Simulation summary

[DFT-r2SCAN] BaAg₅In [I4̄m2, #119]: electrons per atom (filled shells, Ba 5p) = 6.0, band centre from the Fermi level (filled shells, Ba 5p) = -13.77 eV, electrons per atom (filled shells, Ag 4d) = 9.9, band centre from the Fermi level (filled shells, Ag 4d) = -4.91 eV, electrons per atom (filled shells, In 5s) = 1.5, band centre from the Fermi level (filled shells, In 5s) = -5.80 eV
[DFT-r2SCAN] La₂Pt₄AuSn₃ [P4̄m2, #115]: electrons per atom (filled shells, Au 5d) = 9.6, band centre from the Fermi level (filled shells, Au 5d) = -4.51 eV, electrons per atom (filled shells, Sn 5s) = 1.4, band centre from the Fermi level (filled shells, Sn 5s) = -7.98 eV, electrons per atom (filled shells, Sn 5p) = 2.8, band centre from the Fermi level (filled shells, Sn 5p) = -3.41 eV
[DFT-r2SCAN] Sc₆MgAg₅ [Immm, #71]: electrons per atom (filled shells, Sc 3d) = 1.9, band centre from the Fermi level (filled shells, Sc 3d) = -1.59 eV, electrons per atom (filled shells, Ag 4d) = 9.7, band centre from the Fermi level (filled shells, Ag 4d) = -5.33 eV
[DFT-r2SCAN] Ba₂LaRhO₆ [C2/m, #12]: electrons per atom (filled shells, Ba 5p) = 5.9, band centre from the Fermi level (filled shells, Ba 5p) = -11.87 eV, electrons per atom (filled shells, La 5d) = 1.4, band centre from the Fermi level (filled shells, La 5d) = -3.21 eV, electrons per atom (filled shells, La 4f) = 0.3, band centre from the Fermi level (filled shells, La 4f) = -2.28 eV
[DFT-r2SCAN] Ce(IO3)3 [P21/c]: electrons per atom (filled shells, O 2p) = 4.8, band centre from the valence band top (filled shells, O 2p) = -5.02 eV
[r2SCAN+U] Fe₂(SeO₄)₃ [R3̄, #148]: electrons per atom (filled shells, Fe 3d) = 5.6, band centre from the valence band top (filled shells, Fe 3d) = -5.58 eV, electrons per atom (filled shells, Se 4p) = 1.4, band centre from the valence band top (filled shells, Se 4p) = -5.43 eV, electrons per atom (filled shells, O 2p) = 4.9, band centre from the valence band top (filled shells, O 2p) = -2.32 eV
[r2SCAN+rVV10] C7H10AgN3O3 [P-1]: electrons per atom (filled shells, N 2p) = 3.1, band centre from the valence band top (filled shells, N 2p) = -6.21 eV, electrons per atom (filled shells, H 1s) = 0.6, band centre from the valence band top (filled shells, H 1s) = -6.38 eV
[DFT-r2SCAN] La₂Cu₄AuSi₃ [P4̄m2, #115]: electrons per atom (filled shells, Au 5d) = 9.6, band centre from the Fermi level (filled shells, Au 5d) = -5.17 eV, electrons per atom (filled shells, Si 3p) = 3.2, band centre from the Fermi level (filled shells, Si 3p) = -2.92 eV